Compound  Space group  Method  Calculated min. direct gap [eV]
Al2Hf2O7  C2/m, monoclinic  evGW0@PBEsol  5.743